We ran RPA, on RPBE's structures on the (100) surface of HfTiN [Cmmm, #65] and found that its RPA adsorption energy of CO is -2.05 eV.

We ran r2SCAN+D4 on thorium ditelluride [P-62m, #189] and found that its mean atomic volume is 31 Å³/atom.

We ran r2SCAN+rVV10 on CsAgZnGeP4 [I-4, #82] and found that its theoretical density is 4.23 g/cc, its decomposition energy ΔEd (compound minus competing phases) is 119 meV atom⁻¹ and its cohesive energy is 3.22 eV per atom.

We ran a fit to the RPA's screening (on r2SCAN's bands) on Sr2HfSiO6 [Fm-3m, #225] and found that its screening wave vector is 1.50 Å⁻¹.

When the (101) surface of Zn2SiO5 [Imm2, #44] is calculated with DFT-r2SCAN, the surface energy γ is 0.7 J/m^2.

When Al2TeO6 [P-31m] is calculated with DFT-HSE06, the calculated band gap is 3.8 eV.

We ran DFT-r2SCAN on Ag3HgRu4O12 [R3m, #160] and found that its mean atomic volume is 13 Å³/atom.

When the (213) surface of TiSi2 [I4/mmm] is calculated with DFT-r2SCAN, the surface energy γ is 1.2 J/m^2.

We ran r2SCAN+rVV10 on Bi2CoIrSe2 [P2_12_12_1, #19] and found that its theoretical density is 11.20 g/cc, its decomposition energy ΔEd (compound minus competing phases) is 51 meV atom⁻¹ and its cohesive energy is 4.08 eV per atom.

We ran DFT-r2SCAN on the (103) surface of YRu2As2 [I4/mmm, #139] and found that its surface energy γ is 1.1 J/m^2.

When H at an interstitial site in copper zinc silicon selenide [P-42m, #111] is calculated with the study of a defect (r2SCAN, against HSE06's band edges), the ΔHf of the defect at EF = E_VBM + Eg/2 in its most favorable growth limit is 1.77 eV.

We ran DFT-r2SCAN on Y2Ti2Si2O11 [P2_1/c, #14] and found that its theoretical density is 4.20 g/cc, its decomposition energy ΔEd (compound minus competing phases) is 93 meV atom⁻¹ and its cohesive energy is 6.77 eV per atom.

We ran DFT-r2SCAN on Ge3Si [P3m1, #156] and found that its mean atomic volume is 22 Å³/atom.

We ran r2SCAN+rVV10 on mercury selenide [P1, #1] and found that its magnetic moment is 0.0 μ_B/atom.

We ran DFT-HSE06 on NaRuO3 [R-3, #148] and found that its calculated band gap is 2.3 eV.

When the (1-11) surface of CsAlAs2S5 [P1, #1] is calculated with DFT-r2SCAN, the surface energy γ is 0.4 J/m^2.